{"formula": "Pca2₁ HfO2 with La on 6.25% and Nb on 6.25% of the cation sites", "case": "(001) film at +2% biaxial strain, one quasi-random Hf28La2Nb2O64 cell", "xc": "r2SCAN+rVV10", "remark": "not checked against measurements", "lattice constant a [Å]": 5.362, "lattice constant b [Å]": 5.160, "lattice constant c [Å]": 5.024}
{"formula": "Hf-substituted perovskite SrTiO3 (1 Hf on Ti sites per 4 formula units)", "case": "(001) film clamped to the lattice of LaNiO3, space group P4, pseudocubic axes a ≤ b", "xc": "r2SCAN+rVV10", "remark": "not checked against measurements; for one orientation of the dopants", "lattice constant a [Å]": 3.806, "lattice constant b [Å]": 3.806, "lattice constant c [Å]": 4.094, "volume per formula unit [Å³]": 59.29, "mean bond angle at the anions that join octahedra [degrees]": 165.9}
{"formula": "Pca2₁ HfO2", "case": "(011) film at +1% biaxial strain", "xc": "DFT (LDA)", "remark": "not checked against measurements", "lattice constant a [Å]": 5.234, "lattice constant b [Å]": 4.978, "lattice constant c [Å]": 5.004}
{"formula": "CuAu3", "sg": "Pm-3m", "xc": "DFT-r2SCAN", "lattice constant a [Å]": 4.0097, "lab value": "a = 3.985 Å (cP4)"}
{"formula": "(In, Y)-codoped w-AlN with In on 12.5% and Y on 12.5% of cation sites", "case": "stress-free, one quasi-random Al36In6Y6N48 cell", "xc": "DFT-r2SCAN", "remark": "not checked against measurements", "lattice constant a [Å]": 3.248, "lattice constant c [Å]": 5.155}
{"formula": "180° domain wall on the (10-10) plane in wurtzite Al0.926Zn0.037Ti0.037N", "case": "the zigzag inversion boundary IDB*, one random arrangement of 216 sites", "xc": "r2SCAN+rVV10", "lattice constant a (of a single domain) [Å]": 3.117, "lattice constant c (of a single domain) [Å]": 4.986}
{"formula": "Pca2₁ ZrO2", "case": "(111) film at +2% biaxial strain", "xc": "DFT-PBEsol", "remark": "not checked against measurements", "lattice constant a [Å]": 5.305, "lattice constant b [Å]": 5.090, "lattice constant c [Å]": 5.101}
{"formula": "sphalerite-structure GaN:(Mg,Hf) with 4.17 at.% Mg and 4.17 at.% Hf relative to all cations", "case": "stress-free, one quasi-random Ga44Mg2Hf2N48 cell", "xc": "r2SCAN+rVV10", "remark": "not checked against measurements", "lattice constant a [Å]": 4.516}
{"formula": "rutile cell of 8 TiO2 formula units in which tin replaces 1 of the titanium atoms", "case": "(110) film at -2% biaxial strain, space group C2/m, the ideal rutile cell's axes a ≤ b", "xc": "r2SCAN+rVV10", "remark": "not checked against measurements", "lattice constant a [Å]": 4.595, "lattice constant b [Å]": 4.595, "lattice constant c [Å]": 2.923, "volume per formula unit [Å³]": 30.84, "largest deviation of a cell angle from 90° [degrees]": 1.8}
{"formula": "W-substituted orthorhombic Pca2_1 HfO2 (W on 6.25% of cation sites) compensated by vacancies on 3.12% of cation sites", "case": "stress-free, one quasi-random Hf29W2O64 cell", "xc": "DFT-PBEsol", "remark": "not checked against measurements", "lattice constant a [Å]": 5.231, "lattice constant b [Å]": 4.999, "lattice constant c [Å]": 5.031}
{"formula": "GaN:Ca (rock salt, 6.25 cation% Ca, 2.08% of N sites vacant for charge compensation)", "case": "stress-free, one quasi-random Ga45Ca3N47 cell", "xc": "DFT-PBEsol", "remark": "not checked against measurements", "lattice constant a [Å]": 4.324}
{"formula": "the 180° domain wall on (11-20) in wurtzite Ga0.567Sc0.433N", "case": "the armchair inversion boundary, one random arrangement of 240 sites", "xc": "r2SCAN+rVV10", "lattice constant a (of a single domain) [Å]": 3.346, "lattice constant c (of a single domain) [Å]": 5.152}